Computed values

Crystal  Symmetry  Functional  Result
MgFeGe  Pnma, no. 62  r2SCAN  iron 3d occupation number per atom 6.8; normalized first moment of the occupied Fe 3d projected density of states about EF -2.85 eV; germanium 4s occupation number per atom 1.6; normalized first moment of the occupied Ge 4s projected density of states about EF -9.16 eV; germanium 4p occupation number per atom 3.9; normalized first moment of the occupied Ge 4p projected density of states about EF -3.24 eV
LaCoRhP2  I-4m2, no. 119  r2SCAN  lanthanum 5d occupation number per atom 2.2; normalized first moment of the occupied La 5d projected density of states about EF -2.91 eV; lanthanum 4f occupation number per atom 0.2; normalized first moment of the occupied La 4f projected density of states about EF -1.93 eV; cobalt 3d occupation number per atom 7.9; normalized first moment of the occupied Co 3d projected density of states about EF -2.38 eV
ScNiCuGa  F-43m, no. 216  r2SCAN  gallium 4s occupation number per atom 1.2; normalized first moment of the occupied Ga 4s projected density of states about EF -7.18 eV; gallium 4p occupation number per atom 2.9; normalized first moment of the occupied Ga 4p projected density of states about EF -3.15 eV
Cs2Mg2Te3  C2/m, no. 12  r2SCAN+rVV10  cesium 5p occupation number per atom 6.0; mean energy of the filled cesium 5p states measured from the valence band edge -8.70 eV; tellurium 5s occupation number per atom 1.8; mean energy of the filled tellurium 5s states measured from the valence band edge -10.33 eV; tellurium 5p occupation number per atom 5.3; mean energy of the filled tellurium 5p states measured from the valence band edge -1.69 eV